Calculated properties

Crystal & System & Method & Remark & Result \\
\hline
reconstructed OH-terminated amorphous InGaZnO$_4$ & recoil ejection of OH from the surface, kick along the outward normal to the group OH as a whole, which has 2 O-Zn bonds to the surface and whose O lies 0.61 Å below the highest atom, 1.16 nm² cell at 0 K & HSE06 on r2SCAN geometries & not checked against measurements; a learned potential made the glass & unrelaxed removal energy of neutral OH (all atoms fixed) 4.84 eV \\
H/Si(100) at a coverage of 8.5 nm⁻² (substrate initially bare with p(2×2) buckled dimers) & recoil ejection of H from the surface, kick along the outward normal to the H atom, which has 1 H-Si bond to the surface and is outermost, 1.18 nm² cell at 0 K & HSE06 on r2SCAN geometries & the same calculation in r2SCAN missed its lab check on differences between elements' cohesive energies & E$_{removal}$ (neutral H to infinite separation, unrelaxed) 3.49 eV \\
initially clean Mo(100) with 10.1 S atoms added per nm² & recoil ejection of S from the surface, kick along the outward normal to the S atom, which has 4 S-Mo bonds to the surface and is outermost, 0.79 nm² cell at 0 K & r2SCAN & this method missed its lab check on differences between elements' cohesive energies & E$_{removal}$ (neutral S to infinite separation, unrelaxed) 5.40 eV \\
bare (010) surface of β-Ga$_2$O$_3$ in a reconstructed form & recoil ejection of O from the surface, kick 25° from the outward normal at a random open azimuth to the O atom, which has 2 O-Ga bonds to the surface and is outermost, 1.37 nm² cell at 0 K & r2SCAN+rVV10 on r2SCAN geometries & not checked against measurements & E$_{removal}$ (neutral O to infinite separation, unrelaxed) 6.38 eV \\
initially clean Al(100) with 0.8 Cl atoms added per nm² & recoil ejection of Cl from the surface, kick along the outward normal to the Cl atom, which has 2 Cl-Al bonds to the surface and is outermost, 1.27 nm² cell at 0 K & RPBE on r2SCAN geometries & the same calculation in r2SCAN missed its lab check on differences between elements' cohesive energies & E$_{removal}$ (neutral Cl to infinite separation, unrelaxed) 3.10 eV \\
initially bare amorphous HfO2, then modified (O replaced by 2 Br: 2.5 per nm²) & recoil ejection of Hf from the surface, kick along the outward normal to the Hf atom, which has 3 Hf-O and 4 Hf-Br bonds to the surface and lies 1.62 Å below the highest atom, 1.19 nm² cell at 0 K & PBEsol on r2SCAN geometries & not checked against measurements; a learned potential made the glass & E$_{removal}$ (neutral Hf to infinite separation, unrelaxed) 21.36 eV \\
low-cristobalite SiO$_2$(101) with 4.9 single silanol groups per nm², then 4.9 HCl per nm² added & recoil ejection of HCl from the surface, kick along the outward normal to the group HCl as a whole, which has no covalent bonds to the surface and whose H lies 0.34 Å below the highest atom, 1.63 nm² cell at 0 K & PBEsol on r2SCAN geometries & not checked against measurements & unrelaxed removal energy of neutral HCl (all atoms fixed) 0.69 eV \\
GaN(0001) with three F for every four top Ga atoms & recoil ejection of F from the surface, kick along the outward normal to the F atom, which has 1 F-Ga bond to the surface and is outermost, 1.05 nm² cell at 0 K & r2SCAN+rVV10 on r2SCAN geometries & not checked against measurements & E$_{removal}$ (neutral F to infinite separation, unrelaxed) 5.60 eV \\
initially clean Cu(111) with 1.5 H atoms added per nm² & recoil ejection of Cu from the surface, kick along the outward normal to the Cu atom, which has 9 Cu-Cu and 1 Cu-H bonds to the surface and lies 0.96 Å below the highest atom, 0.66 nm² cell at 0 K & r2SCAN & this method missed its lab check on differences between elements' cohesive energies & E$_{removal}$ (neutral Cu to infinite separation, unrelaxed) 4.82 eV \\
monolayer of MoS2, then modified (added Cl: 2.9 per nm²) & recoil ejection of Cl from the surface, kick along the outward normal to the Cl atom, which has 2 Cl-Mo bonds to the surface and lies 4.29 Å below the highest atom, 1.40 nm² cell at 0 K & r2SCAN+rVV10 on r2SCAN geometries & not checked against measurements & E$_{removal}$ (neutral Cl to infinite separation, unrelaxed) 3.73 eV \\